| Compound | Symmetry | Case | Functional | γ_surf [J/m2] |
|---|---|---|---|---|
| RbKPtTe2 | Imm2 | (100) surface, 8.0 Å film | SevenNet-l3i5+D3(BJ) (machine-learned potential) | 0.71 |
| TiCrAs | No. 189 | (10-10)-oriented surface, film thickness 17.0 Å | CHGNet 0.3.0 (machine-learned potential) | 1.05 |
| Ca2Ta2O7 | No. 12 | (110)-oriented surface, film thickness 16.3 Å | HSE06 | 0.76 |
| TiNi2Si2 | No. 129 | (100)-oriented surface, film thickness 5.4 Å | r2SCAN | 2.13 |